formula; symmetry; theory; bulk modulus (K) [GPa]; modulus of rigidity [GPa]; modulus of elasticity in tension [GPa]
LiVAs; P4/nmm; DFT-r2SCAN; 57; 41; 98
KNaMnSi4O10; P-1; r²SCAN+U; 51; 31; 76
ScNi4Si; Cmmm; DFT-r2SCAN; 184; 86; 223
FeVMoO7; P63; r²SCAN+U; 23; 22; 50
CsRbO; P21/m; DFT-r2SCAN; 22; 7; 18
scheelite-type LuAsO4; -; r²SCAN+rVV10; 176; 87; 224
Ba4CaTl2Sb; I4/mcm; DFT-PBEsol; 21; 13; 32
KMnBi; P4/nmm; DFT-r2SCAN; 23; 15; 37
Be18Al2SiC11; P3m1; DFT-r2SCAN; 196; 194; 438
Ba3Pb4Te5Se2; R-3m; r²SCAN+rVV10; 42; 24; 60